Task: estimate the r2SCAN with semicore states result for an O atom (bonded to 2 In and 2 Zn at 1.98 to 2.24 Å) in a-InZnO (In:Zn = 1:1) (non-defective cell, melt-quench realization 5) (remark: such values missed their lab check; a learned potential made the glass).
Answer: ¹⁷O C_Q -4.14 MHz

Task: estimate the r2SCAN meta-GGA result for an O atom (bonded to 1 Ga and 2 Zn; 2.71 Å from the defect) at an O vacancy with one H 3.9 Å away (charge -1; as H on metal; the missing O was bonded to 3 Ga; the metals nearest to the vacant site are Ga at 1.3 Å, Ga at 1.5 Å, Zn at 1.8 Å, Zn at 3.2 Å and Zn at 3.3 Å) in a-GaZnO (Ga:Zn = 1:1) (remark: such values missed their lab check; a learned potential made the glass; metals trap two of the electrons).
Answer: ¹⁷O C_Q 4.70 MHz and EFG asymmetry parameter η 0.37

Q: What does LAK on r2SCAN geometries give for an O atom (bonded to 4 Zn; 3.41 Å from the defect) at interstitial H (charge +1; as a hydroxyl; nearest metals Zn at 2.4 Å, Zn at 2.4 Å, Zn at 2.6 Å, Zn at 2.6 Å and In at 2.7 Å) in amorphous In-Zn oxide (In:Zn = 1:5) (remark: such values missed their lab check; a learned potential made the glass; the sign means little, as η is near 1)?
A: The ¹⁷O C_Q is 1.56 MHz.

Q: What does r2SCAN meta-GGA give for an O atom (bonded to 1 In and 2 Ga; to 2 In and 2 Ga without the defect; 2.40 Å from the defect) at interstitial H (charge -1; as H on metal; nearest metals In at 1.7 Å, In at 2.3 Å, Ga at 3.0 Å, In at 3.1 Å and Ga at 3.1 Å) in a-InGaO (In:Ga = 1:2) (remark: such values missed their lab check; a learned potential made the glass; usually not the lowest form at this charge)?
A: The ¹⁷O C_Q is -3.26 MHz and the EFG asymmetry parameter η is 0.86.